DFT results

## PtRh2Zn (space group Cm)
r2SCAN meta-GGA results
plasma energy: 5.21 eV
rms Fermi velocity ⟨v_F²⟩^(1/2): 4.24 ×10⁵ m/s
figure of merit ρ_0λ: 8.73 ×10⁻¹⁶ Ω m²
minimum plasma frequency: 3.53 eV
largest principal value of ω_p: 6.48 eV
resistivity × MFP along the best axis: 5.73 ×10⁻¹⁶ Ω m²

## Ag4La5Zn (space group P4/mmm)
r2SCAN meta-GGA results
B_0: 54 GPa